DFT results

monoclinic SnAu6Mg2 in C2/m, #12 by r2SCAN => g(EF) 0.25 per eV per atom
Ta6C3N in R3 by r2SCAN => g(EF) 0.45 per eV per atom
CuZn5 in Amm2 by r2SCAN => g(EF) 0.18 per eV per atom
cubic YBaB12 in Fm-3m, #225 by r2SCAN => g(EF) 0.069 per eV per atom
tetragonal Rh5Cr2Mo in I4/mmm, #139 by r2SCAN => g(EF) 0.89 per eV per atom
monoclinic Sc8P4S3 in C2/m, #12 by r2SCAN => g(EF) 0.43 per eV per atom
tetragonal Zr2HfGe2 in P4/mbm, #127 by r2SCAN => g(EF) 0.72 per eV per atom
orthorhombic Tl5CdLi6 in Immm, #71 by r2SCAN => g(EF) 0.31 per eV per atom
cubic Co3Th3Sb4 in I-43d, #220 by r2SCAN => g(EF) 0.85 per eV per atom
monoclinic Cu2SeCl2 in C2/c, #15 by r2SCAN => g(EF) 0.51 per eV per atom
monoclinic ZnAuAgBa2 in P21/m, #11 by r2SCAN => g(EF) 0.56 per eV per atom
cubic InAgScLi in F-43m, #216 by r2SCAN => g(EF) 0.15 per eV per atom
orthorhombic Sn2Pt5Ba in Immm, #71 by r2SCAN => g(EF) 0.57 per eV per atom
hexagonal InPdTi in P63/mmc, #194 by r2SCAN => g(EF) 0.61 per eV per atom
orthorhombic Rh4RuV3 in Amm2, #38 by r2SCAN => g(EF) 0.76 per eV per atom
Sr3Ca3Pd4 in Amm2 by r2SCAN => g(EF) 0.26 per eV per atom
Cr2NiIr9 in P4/mmm by r2SCAN => g(EF) 0.82 per eV per atom
hexagonal Al3RhTa2 in P63/mmc, #194 by r2SCAN => g(EF) 0.56 per eV per atom
cubic GaPtCoTi in F-43m, #216 by r2SCAN => g(EF) 0.18 per eV per atom
Sc3PtGa3 in C2/m by r2SCAN => g(EF) 0.48 per eV per atom
Mn2AsP in Pmma by r2SCAN => g(EF) 0.42 per eV per atom
rhombohedral GaRh4MgSc2 in R-3m, #166 by r2SCAN => g(EF) 0.34 per eV per atom
rhombohedral Sn2Ni3Mn3 in R3m, #160 by r2SCAN => g(EF) 0.46 per eV per atom
orthorhombic PdIr2V in Amm2, #38 by r2SCAN => g(EF) 0.67 per eV per atom